Calculated properties

With PBE, we obtain for Sr substituting for Ba in KBa2AsBr2 (Amm2) (1 in 8) a ΔE_sub of 0.2 eV. With LDA, we obtain for a silicon dopant on a phosphorus site in cubic In4As3P (No. 215) (on 1 of 4 sublattice sites) (remark: doubtful: it includes the strain energy of another functional's geometry) a ΔE_sub of 1.4 eV. With PBEsol, we obtain for a lithium dopant on a zinc site (next to 6 Ge, 4 Ti and 2 Zn) in monoclinic Zn3Ti2Ge3 (No. 12) (on 1 of 9 sublattice sites) a ΔE_sub of 0.0 eV. Calculations on an aluminum dopant on a germanium site in triclinic W2MoGeSi5 (No. 1) (on 1 of 4 sublattice sites) with PBEsol yield a ΔE_sub of -0.5 eV.